{"compound": "ferroelectric orthorhombic hafnium oxide", "system": "oxygen–hafnium divacancy, charge -1, spin 1/2, on the O site with 3 Hf at a mean 2.10 Å, about C1 symmetry, nucleus: Hf with 7 O at 2.03 to 2.25 Å, 2.08 Å from the atom with the most spin", "method": "r2SCAN on HSE06 geometries", "remark": "this charge is never the stable one; the electron may be partly the host's own", "spin density integrated over the atom's Voronoi cell [electrons]": -0.013}